DFT results

At the DFT-HSE06 level, wurtzite GaN co-doped with Mg (8.33% of cation sites) and Si (8.33% of cation sites) (unstressed, disorder represented by a single Ga₄₀Mg₄Si₄N₄₈ quasirandom cell) (remark: not checked against measurements) shows a static dielectric constant perpendicular to c at fixed strain of 9.34 and a low-frequency dielectric constant for E ∥ c, clamped cell of 10.39. According to r2SCAN+rVV10, wurtzite Al₀.₆₇Sc₀.₃₃N with Mg on 18.8% of the cation sites and compensating vacancies on 6.25% of the N sites (unstressed, disorder represented by a single Al₂₃Sc₁₆Mg₉N₄₅ quasirandom cell) has a static dielectric constant perpendicular to c at fixed strain of 9.38 and a low-frequency dielectric constant for E ∥ c, clamped cell of 14.98. At the r2SCAN+rVV10 level, wurtzite AlN co-doped with Be (4.17% of cation sites) and Si (4.17% of cation sites) (unstressed, disorder represented by a single Al₄₄Be₂Si₂N₄₈ quasirandom cell) shows a static dielectric constant perpendicular to c at fixed strain of 7.94 and a low-frequency dielectric constant for E ∥ c, clamped cell of 9.35. According to DFT-HSE06, wurtzite AlN co-doped with 25% Mg and 25% Hf on the cation sublattice, with the dopants restricted to every other basal plane (σ = 0, Al₂₄Mg₁₂Hf₁₂N₄₈ supercell) has a static dielectric constant perpendicular to c at fixed strain of 9.62 and a low-frequency dielectric constant for E ∥ c, clamped cell of 11.73. At the DFT (LDA) level, wurtzite-structure Ga₀.₇₅Sc₀.₂₅N with 16.7% of its cation sites occupied by La (unstressed, disorder represented by a single Ga₂₈Sc₁₂La₈N₄₈ quasirandom cell) (remark: not checked against measurements) shows a static dielectric constant perpendicular to c at fixed strain of 14.34 and a low-frequency dielectric constant for E ∥ c, clamped cell of 17.61. According to r2SCAN+rVV10, wurtzite-structure GaN with 8.33% of its cation sites occupied by In ((0001) layer biaxially strained by -1%, one Ga₄₄In₄N₄₈ quasirandom cell, no configurational averaging) (remark: not checked against measurements) has a static dielectric constant perpendicular to c at fixed strain of 9.55 and a low-frequency dielectric constant for E ∥ c, clamped cell of 10.74. At the DFT-PBEsol level, wurtzite Al₀.₇₅Sc₀.₂₅N with Si on 4.17% of the cation sites and C on 4.17% of the anion sites (unstressed, disorder represented by a single Al₃₄Sc₁₂Si₂C₂N₄₆ quasirandom cell) shows a static dielectric constant perpendicular to c at fixed strain of 9.82 and a low-frequency dielectric constant for E ∥ c, clamped cell of 13.41. At the DFT (LDA) level, wurtzite GaN co-doped with Ca (25% of cation sites) and Ta (12.5% of cation sites) (unstressed, disorder represented by a single Ga₃₀Ca₁₂Ta₆N₄₈ quasirandom cell) (remark: not checked against measurements) shows a static dielectric constant perpendicular to c at fixed strain of 12.51 and a low-frequency dielectric constant for E ∥ c, clamped cell of 14.34.